Simulation summary

Task: estimate the PET-OMat-S (machine-learned potential) result for HfZrSbAs (space group P-3m1, trigonal).
Answer: Voigt–Reuss–Hill shear modulus 56.66 GPa, Young's modulus (Voigt–Reuss–Hill average) 144.9 GPa, maximum zone-centre phonon frequency ω_max of the modelled cell 255.1 1/cm, energy per atom referenced to the P-6m2 atomic arrangement 0.916 meV atom⁻¹, VRH Poisson's ratio 0.279 and longitudinal sound speed in the polycrystalline material 4.611 km/s

Q: What does optPBE-vdW give for ZnAl2HfN4 (space group I-42m, tetragonal)?
A: The Voigt–Reuss–Hill shear modulus is 74.10 GPa, the Young's modulus (Voigt–Reuss–Hill average) is 193.6 GPa, the C11 is 217.0 GPa, the C12 is 135.0 GPa and the C13 is 136.7 GPa.

Q: What does vdW-DF-C09 give for RbLiHfF6 (space group P312)?
A: The Voigt–Reuss–Hill shear modulus is 11.48 GPa, the Young's modulus (Voigt–Reuss–Hill average) is 30.38 GPa, the C11 is 52.69 GPa, the C12 is 24.93 GPa and the C13 is 20.68 GPa.

Task: estimate the PET-OMat-S (machine-learned potential) result for Y2Co3RuGe4 (space group P-4m2, tetragonal).
Answer: Voigt–Reuss–Hill shear modulus 60.74 GPa, Young's modulus (Voigt–Reuss–Hill average) 156.6 GPa, C11 193.1 GPa, C12 72.37 GPa, C13 98.84 GPa and C33 190.0 GPa